Task: estimate the r2SCAN meta-GGA result for an excess Ru atom in non-crystalline Ge₂As₃Se₅ (q = 0, cell-to-cell mean) (remark: a learned potential made the glass; the guest binds to a flaw of the glass in some cells).
Answer: Bader charge of Ru (at the start of migration) 0.22 e, net spin moment (at the start of migration) 0.0 μB, distance from Ru to its nearest atom (at the start of migration) 2.41 Å and strain energy of the glass (at the start of migration) 2.21 eV